Ir(111)-(2×2) with 0.25 ML of O in fcc sites, surface Ir atom (bonded to 9 Ir, and to O of the adsorbate; 1.2 Å below the adsorbate-free surface's top heavy atom) beside intact adsorbed MeOH, at a coverage of 0.98/nm² | PBEsol ΔSCF on r2SCAN+rVV10 geometries | Ir 4f7/2 binding energy (referenced to the Fermi level, calibrated to one measured line): 60.48 eV | ΔE_B(Ir 4f7/2) relative to the substrate line: -0.33 eV